{"compound": "In-Ga-Zn oxide (amorphous, 2:3:1 metal atomic ratio)", "system": "O atom (neighbours Zn at 1.98 Å (which has 5 O), In at 2.14 Å (6 O), In at 2.22 Å (4 O), In at 2.35 Å (6 O); 3.53 Å from the defect) at an O vacancy (charge 0; the missing O was bonded to 1 In, 1 Ga and 1 Zn; nearest metals In at 1.8 Å, Ga at 2.0 Å, Zn at 2.2 Å, In at 3.3 Å and In at 3.5 Å)", "method": "HSE06 ΔSCF on r2SCAN geometries", "remark": "not checked against measurements; a learned potential made the glass; includes a lasting rearrangement of the glass", "core-electron binding energy shift ΔCEBE of O 1s from the O mean in the defect-free film [eV]": -0.48}
{"compound": "Si at an Al site of the metastable coincidence interface joining the Al-terminated (001) face of θ-CuAl2 to the N-terminated (0001) face of WC-type TaN", "system": "lowest-energy site, one solute atom per 1.08 nm², 3:15 surface unit cell match, twist angle 15°, TaN strain 0.1% and -3.7%", "method": "r2SCAN", "remark": "an idealized interface, with no sites tried inside the TaN; the clean interface may be only metastable; a lower structure may exist", "minimum Si-Cu distance from the solute [angstrom]": 2.36, "minimum Si-Al distance from the solute [angstrom]": 2.40, "q_Bader of the Si solute [e]": -0.98, "Voronoi atomic volume of segregated Si [Å³]": 13.4}
{"compound": "dimerized Si(100)-(2×1) with one terminal Si-F bond per dimer atom", "system": "etch step (*Si)2(*SiF)SiF + CF3(g) → (*Si)(*SiF)SiF(CF3) + *Si• (CF3• breaking the Si-Si back bond), cell area 1.18 nm²", "method": "rev-vdW-DF2//r2SCAN+rVV10", "remark": "r2SCAN+rVV10 missed its lab check on barriers; a lower path may exist; for an etchant aimed at that atom, though a free one may go elsewhere; semilocal DFT tends to lower or remove radicals' barriers", "activation energy Ea with respect to the adsorbed reactant state [eV]": 0.38, "transition-state energy minus the sum of the isolated reactant energies [eV]": 0.18, "reverse barrier height [eV]": 0.88, "effective activation energy Ea,eff (greatest rise from any state to any later state) [eV]": 0.38}
{"compound": "hydroxyl-terminated α-Al2O3(0001) at a bridging OH coverage of 15.3 nm⁻²", "system": "C atom (in a molecule with no bond to the surface; bonded to 3 H and C; one of 6 alike) of intact adsorbed 2,2,6,6-tetramethyl-3,5-heptanedione (enol), surface coverage 0.73 nm⁻²", "method": "r2SCAN ΔSCF on r2SCAN+rVV10 geometries", "remark": "its lab check passed, but had no case like this", "C 1s binding energy (referenced to the vacuum level of the adsorbate-free surface, calibrated to one measured line) [eV]": 289.71}
{"compound": "Mg-Ti co-doped wurtzite GaN with 16.7% Mg and 16.7% Ti on the cation sites", "system": "(0001) epitaxial film, biaxial strain of 0%, alloy modelled by one Ga32Mg8Ti8N48 SQS, spatially uniform P reversal passing through hexagonal BN-like layers", "method": "r2SCAN", "remark": "not checked against measurements", "polarisation switching barrier [meV per formula unit]": 375.7, "energy of the switched state relative to the initial state, with the dopant sites unchanged [meV per formula unit]": 1.2, "Psp (half the switching charge along c) [μC cm⁻²]": 126.9}
{"compound": "β-Si3N4(0001) with 6.0 NH2 and 6.0 NH per nm²", "system": "C atom (in a molecule with no bond to the surface; bonded to 3 H and N; one of 8 alike) of intact adsorbed Hf(NMe2)4, coverage 0.67 per nm²", "method": "HSE06 ΔSCF on r2SCAN+rVV10 geometries", "remark": "not checked against measurements", "C 1s core-level shift (CLS) vs. C bonded to 3 H and N in gas-phase TDMAH, averaged over 8 such atoms [eV]": -0.62}
{"compound": "fluorinated anatase TiO2(101), with 10.3 F per nm²", "system": "reaction Ti* + NH3(g) → Ti(NH3)* at a top Ti atom (originally bonded to 4 O and 2 F), 1.16 nm² supercell", "method": "HSE06-D3(BJ)//r2SCAN+rVV10", "remark": "not checked against measurements", "reaction energy of ligand uptake [eV]": -0.65}
{"compound": "HI(ads) → H(ads) + I(ads) on TaSi2(10-12) (Si termination) with 6.5 I nm⁻² preadsorbed", "system": "supercell area of 1.53 nm²", "method": "harmonic transition-state theory on rev-vdW-DF2", "remark": "this method missed its lab check on clean surfaces' barriers; the surface itself rearranges; an adsorbed state may be short-lived; the barrier may be too high, as the path starts above the reactants' lowest state; the layer rearranges into a higher form than its reference, and a lower one may exist; the search may have missed a lower arrangement of the layer", "log10 of the forward rate constant in s⁻¹ at 200 °C": 1.5, "log10 of the forward rate constant in s⁻¹ at 300 °C": 3.4, "log10 of the forward rate constant in s⁻¹ at 400 °C": 4.7}
{"compound": "free-standing Hf0.5Zr0.5O2 slab (parent phase: polar orthorhombic Pca21, orientation: (010), cation layers: 7)", "system": "bare faces, alternately stacked Hf and Zr planes, polar direction parallel to c", "method": "r2SCAN+rVV10", "remark": "this method missed its lab check", "interlayer relaxation between cation layers 1 and 2 relative to the bulk (numbered from the surface with the higher vacuum level) [%]": -1.7, "interlayer relaxation between cation layers 3 and 4 relative to the bulk (numbered from the surface with the higher vacuum level) [%]": -0.3, "interlayer relaxation between cation layers 5 and 6 relative to the bulk (numbered from the surface with the higher vacuum level) [%]": 0.2}
{"compound": "WC", "space_group": "P-6m2", "system": "free-standing 0.71 nm thick (0001) film, 5 atomic layers, both faces W-terminated, with 6.8 H atoms/nm² adsorbed in an ordered layer on the top face", "method": "r2SCAN", "Fermi-level DOS normalized per conductor atom [states/(eV atom)]": 0.414}
{"compound": "α-quartz GeO2", "space_group": "P3121", "system": "Hf on Ge's site next to P on Ge's site, charge 0, spin 1/2, about C1 symmetry, nucleus: Hf with 5 O at 1.92 to 2.23 Å, part of the defect, 4.63 Å from the atom with the most spin", "method": "PBEsol on HSE06 geometries", "remark": "this charge is never the stable one; the isotropic part lacks core polarization", "isotropic component of the ¹⁷⁷Hf hyperfine tensor [MHz]": 10.4, "dipolar ¹⁷⁷Hf hyperfine coupling constant T (A∥ = a_iso + 2T) [MHz]": 0.67}
{"compound": "OH-terminated α-cristobalite SiO2(101) with 4.9 OH nm⁻² as single silanols", "system": "reaction O-Si(OEt)3* + N2H4 → O-Si(OEt)2(NHNH2)* + EtOH (co-reactant's ligand exchange; following O-H* + Si(OEt)4 → O-Si(OEt)3* + EtOH; the grafted Si is bonded to one O of the surface), cell area 1.63 nm²", "method": "transition-state theory on HSE06-D3(BJ)//r2SCAN+rVV10", "remark": "r2SCAN+rVV10 missed its lab check on barriers; a higher saddle may lie on the way", "log_10 k(300 °C) for barrier crossing by the adsorbed reactant (k in s⁻¹)": -0.4, "log_10 k(400 °C) for barrier crossing by the adsorbed reactant (k in s⁻¹)": 1.3}